a single Ni interstitial in densified amorphous SiO₂ (defect charge +3, EF at mid-gap, mean over cells (lowest-energy site in each)) was studied in r2SCAN+rVV10 on r2SCAN geometries (remark: not checked against measurements; the glass is a bond-switching model; charge or spin leaves the guest in some cells; an electronic state is unsure), where its dissolution energy relative to bulk Ni equals 7.77 eV and its solution energy (atomic Ni reference) equals 2.92 eV.